First-principles data

CoO2 (Pa-3), double counting: following, kelvin: 600 / PBEsol+DMFT at 600 K, paramagnetic / computed energy gap of the paramagnetic state from dynamical mean-field theory 3.8 eV / maximum persistent local magnetic moment along one axis in the paramagnetic state (DMFT) 2.90 Bohr magnetons / maximum DMFT instantaneous local moment √⟨m_z²⟩ 2.90 Bohr magnetons
hexagonal AuSrP (P6$_{3}$/mmc, hexagonal), (11$\bar{2}$4) face / r2SCAN meta-GGA / surface energy σ 0.74 J/m²